Simulation summary

compound & space group & system & theory & conduction-band effective mass [mₑ] \\
\hline
matlockite PbFCl & - & - & DFT-LDA & 0.39 \\
magnesium zinc oxide (MgZnO$_{2}$) & P3m1, #156 & biaxially strained by -1.5% in the (0001) plane & DFT-LDA & 0.27 \\